We ran r2SCAN, with a core hole on CoGe<sub>2</sub>Y (Cmcm) (element: Co) and found that its mean Co 2p3/2 core-level binding energy from core-hole calculations is 777.83 eV and its ΔE<sub>B</sub> of Co 2p3/2 (max − min over sites) is 0.00 eV.